DFT results

When La6CoSn2 (P-62m) (-1.5% biaxial strain in the (0001) plane) is calculated with r2SCAN, the strain perpendicular to the (0001) plane is 1.687 %.
We ran PBEsol on hexagonal IrNi<sub>5</sub> (P-62m, hexagonal) (+1.5% biaxial strain in the (0001) plane) and found that its strain perpendicular to the (0001) plane is -1.130 %.